MACE-MPA-0 (machine-learned potential) run on Ni-In-Sn compound Ni₁₅In₄Sn in P4/mmm, #123 finished: B0 = 155 GPa
r²SCAN run on Sr-Pt-Zn-Ga compound Sr₂PtZn₃Ga₄ in C222, #21 finished: N(E) within ~0.4 eV of EF = 0.400 states/eV per atom
r²SCAN run on Y-Ti-Ni compound YTi₂Ni₉ in R-3m, #166 finished: mean atomic volume = 13 Å³ per atom
PET-OMat-S (machine-learned potential) run on Hf5Ge3 in P63/mcm, Sc substituting for Hf (8-fold site), 1 in 20 finished: substitutional energy = -0.1 eV